| Compound | Symmetry | Functional | net spin moment [μB per atom] |
|---|---|---|---|
| MnCoFe2Pt4Pd2Ni2 | Pm | r2SCAN | 1.32 |
| Fe6Ga2Al | C2/m | r2SCAN | 1.69 |